Simulation summary

When Ca2RuNbO6 (P4/mmm) is calculated with PBE, the ΔHf is -2.33 eV/atom.
We ran PBEsol on HfWO5 (Pmn2_1) (+1% biaxial strain in the (010) plane) and found that its E_strained − E_unstrained is 3.213 meV atom⁻¹ and its average in-plane normal stress (+ tensile, − compressive) is 3.857 GPa.
We ran GFN1-xTB (tight binding) on W3MoS3Se5 (P3m1) (-1.2% biaxial strain in the (0001) plane) and found that its me* is 0.90 m_e.
When Ga2Al3As5 (I-4m2) (+1.6% biaxial strain in the (001) plane) is calculated with PBE, the calculated VBM–CBM gap is 0.78 eV.
We ran PBE on BaSrV2O6 (P-6m2) (on the lattice of BaSrMn2O6) and found that its net magnetic moment μ is 0.08 μ_B/atom.
We ran PBE on NaLiTaVO6 (R3) (+1.2% biaxial strain in the (11-20) plane) (remark: doubtful) and found that its me* is 2.05 m_e.
We ran PBEsol on Hg4SSeTe2 (P3m1) and found that its V/N is 30.9 Å^3/atom.
We ran Stillinger-Weber (force field) on CdZnSSe (P3m1) (+2.4% biaxial strain in the (0001) plane) and found that its E_strained − E_unstrained is 11.55 meV atom⁻¹ and its average in-plane normal stress (+ tensile, − compressive) is 3.179 GPa.